First-principles data

r²SCAN+rVV10 gives a self-standing TiO2(001) film of 6 cationic layers derived from the bulk brookite structure (hkl in the 9.2 × 5.4 × 5.1 Å cell setting, O → 2 Cl substitution at a coverage of 1 per 50 Å² on each surface) (remark: not checked against measurements) a surface stress along the cell's 5.44 Å edge (positive if tensile) of -0.64 N/m, a surface stress perpendicular to the cell's 5.44 Å edge (positive if tensile) of -0.71 N/m and a magnitude of the shear surface stress along the cell's 5.44 Å edge of 0.91 N/m.